Computed values

formula; symmetry; system; method; remark; result
rock-salt indium(III) arsenide; Fm-3m, no. 225; point defect Nb_In, 1 of 16 replaced; DFT-HSE06; -; N(E) within ~0.4 eV of EF 0.385 states/eV per atom
Cu2GePd6; P-62m, no. 189; neutral point defect V_Pd (12-fold site), 27-atom host supercell; DFT-PBEsol; -; N(E) within ~0.4 eV of EF 0.679 states/eV per atom
MgPd4Zn3; P4/mmm, no. 123; neutral point defect V_Mg, 32-atom host supercell; vdW-DF2; -; N(E) within ~0.4 eV of EF 0.232 states/eV per atom
Pd5Zn6; C2/m; Pt substituting for Pd (site 3 of 3), 1 in 15; DFT-r2SCAN; -; N(E) within ~0.4 eV of EF 0.288 states/eV per atom
YPt2Si; Pnma; -; MS0; -; N(E) within ~0.4 eV of EF 0.361 states/eV per atom
ThCr2Si2-type SrCo2Si2; I4/mmm; neutral Si vacancy, 25-atom cell; DFT-PBEsol; -; N(E) within ~0.4 eV of EF 0.617 states/eV per atom
Nb2VCr21; C2/m; -; DFT-HSE06; -; "N(E) within ~0.4 eV of EF 0.413 states/eV per atom; energy of mixing ΔE_mix (reference states: VCr7 and NbCr7, both in space group P4/mmm) 3.197 meV per atom"
NbTaTe8Zr2; P-3m1, no. 164; point defect Sb_Te (site 1 of 4), 1 of 24 replaced; TASK; -; N(E) within ~0.4 eV of EF 0.407 states/eV per atom
Ge2MgSrZn2; P-3m1, no. 164; neutral point defect Mg_Ge, 24-atom host supercell; DFT-PBEsol; -; N(E) within ~0.4 eV of EF 0.271 states/eV per atom
Nb2Ir2In; P4/mbm; Sn substituting for In, 1 in 6; TM; -; N(E) within ~0.4 eV of EF 0.521 states/eV per atom
Ba5Sr4Ca4; P-1; neutral Ba vacancy (site 1 of 3), 26-atom cell; HISS; -; N(E) within ~0.4 eV of EF 1.161 states/eV per atom
NiHfP2; P4/nmm; neutral P interstitial, 32-atom cell; OFR2; doubtful: the average over energy may be far from the value at the Fermi level itself, and can even change the other way; N(E) within ~0.4 eV of EF 0.403 states/eV per atom
Fe4Pd3Pt; Cmmm, no. 65; -; DFT-r2SCAN; -; "N(E) within ~0.4 eV of EF 0.629 states/eV per atom; spin polarization around the Fermi energy -60.68 %; maximum site-projected spin moment 3.273 Bohr magnetons"
Bi2Te3-type diindium tritelluride; -; point defect Se_Te (6-fold site), 1 of 21 replaced; rVV10; -; N(E) within ~0.4 eV of EF 0.391 states/eV per atom
Ag5Sn; R32, no. 155; point defect Mg_Ag (next to 10 Ag and 2 Sn), 1 of 20 replaced; r²SCAN+SOC; -; N(E) within ~0.4 eV of EF 0.257 states/eV per atom
TaNb2MoS8; Pmm2; -; LAK; -; N(E) within ~0.4 eV of EF 0.512 states/eV per atom
Co3GaHf3; Cmcm, no. 63; point defect Si_Ga, 1 of 6 replaced; r²SCAN+SOC; -; N(E) within ~0.4 eV of EF 0.773 states/eV per atom
MnPt6Y; P4/mmm, no. 123; point defect Fe_Pt (next to 8 Pt and 4 Y), 1 of 24 replaced; DFT-r2SCAN; -; "N(E) within ~0.4 eV of EF 0.660 states/eV per atom; spin polarization around the Fermi energy 7.31 %; maximum site-projected spin moment 4.219 Bohr magnetons"
BaGe3Zn; I4mm, no. 107; -; DFT-PBEsol; -; N(E) within ~0.4 eV of EF 0.319 states/eV per atom
Co4CuFePt6; Pmm2, no. 25; -; r²SCAN+rVV10; -; "N(E) within ~0.4 eV of EF 0.708 states/eV per atom; spin polarization around the Fermi energy -55.32 %; maximum site-projected spin moment 3.341 Bohr magnetons"
Pt5RuTi2; Pbam, no. 55; neutral point defect Ti_Ru, 32-atom host supercell; DFT-r2SCAN; -; N(E) within ~0.4 eV of EF 0.541 states/eV per atom
C3Nb5Ti; R3, no. 146; neutral point defect V_Ti, 36-atom host supercell; DFT-PBEsol; -; N(E) within ~0.4 eV of EF 0.631 states/eV per atom
HfNi2Si2; I4/mmm; -; OFR2; -; N(E) within ~0.4 eV of EF 0.555 states/eV per atom
Sb2SiY4; I-42d, no. 122; point defect Hf_Y, 1 of 16 replaced; DFT-PBEsol; -; N(E) within ~0.4 eV of EF 0.775 states/eV per atom